First-principles data

Within HISS + transition-state theory with r2SCAN prefactors, H interstitial in amorphous In-Sn-Zn-O (In:Sn:Zn = 1:1:1) (150-atom sample no. 5) (remark: a learned potential made the glass; the activation energy is too high, to judge by measurements on In-Ga-Zn oxides) is found to have an activation energy E_a for diffusion of the defect with charge +1 between 100 and 400 °C of 1.63 eV and a lg(D_0 / cm² s⁻¹), charge state +1, Arrhenius fit over 100–400 °C of 0.4.
Within HSE06 (relaxed in HSE06) + transition-state theory with r2SCAN prefactors, interstitial H in amorphous In-Sn oxide (In:Sn = 5:1) (155-atom sample no. 1) (remark: a learned potential made the glass; the activation energy is too high, to judge by measurements on In-Ga-Zn oxides) is found to have an activation energy E_a for diffusion of the defect with charge +1 between 100 and 400 °C of 1.27 eV and a lg(D_0 / cm² s⁻¹), charge state +1, Arrhenius fit over 100–400 °C of -2.2.
an extra H atom placed interstitially in amorphous In-Ga-Sn-Zn oxide with In:Ga:Sn:Zn = 2:1:1:2 (145-atom sample no. 5) was studied in HSE06 (relaxed in HSE06) + transition-state theory with r2SCAN prefactors (remark: a learned potential made the glass; the activation energy is too high, to judge by measurements on In-Ga-Zn oxides), where its activation energy E_a for diffusion of the defect with charge +1 between 100 and 400 °C equals 1.31 eV and its lg(D_0 / cm² s⁻¹), charge state +1, Arrhenius fit over 100–400 °C equals -0.8.
Within HSE06 + transition-state theory with r2SCAN prefactors, H_i in a-In-Zn-O (In:Zn = 1:2) (156-atom sample no. 7) (remark: a learned potential made the glass; the activation energy is too high, to judge by measurements; corrected for the glass's own relaxation) is found to have an activation energy E_a for diffusion of the defect with charge +1 between 100 and 400 °C of 1.03 eV and a lg(D_0 / cm² s⁻¹), charge state +1, Arrhenius fit over 100–400 °C of -1.5.